Computed values

HfO2 over a SiO2 interfacial layer on Si(110), Si dangling bond (backed by three Si, a centre of the Pb family) with added H near the interface, 0.9 Å into the Si from interface 1, the upper (110) face of Si against SiO2 / r²SCAN (remark: one site in one model; this method missed its lab check) / Si-H bond length, charge state 0: 1.465 Å / ωe of the Si-H stretch, charge state 0: 2350 cm^-1 / anharmonic ν̃(Si–H) stretch, charge state 0: 2294 cm^-1 / harmonic Si–deuterium stretch wavenumber, q = 0: 1691 cm^-1 / ν_anh(Si-D), charge 0: 1662 cm^-1
Si vacancy with added H near the interface of HfO2/SiO2 on Si0.75Ge0.25(001) strained to Si, 3.1 Å into the Si0.75Ge0.25 from interface 1, the upper (001) face of Si0.75Ge0.25 against SiO2 / r²SCAN (remark: one site in one model; this method missed its lab check) / Si-H bond length, charge state -1: 1.494 Å / ωe of the Si-H stretch, charge state -1: 2082 cm^-1 / anharmonic ν̃(Si–H) stretch, charge state -1: 1967 cm^-1 / harmonic Si–deuterium stretch wavenumber, q = -1: 1498 cm^-1 / ν_anh(Si-D), charge -1: 1439 cm^-1